Computed values

Ge(110) with one H on every top Ge atom after H→Cl exchange of 0.7 per nm² (1.36 nm² cell) was studied in rev-vdW-DF2//r2SCAN+rVV10 (remark: r2SCAN+rVV10 missed its lab check on level shifts), where its shift of the vacuum level from the unmodified surface (against the potential deep in the slab) equals 0.24 eV.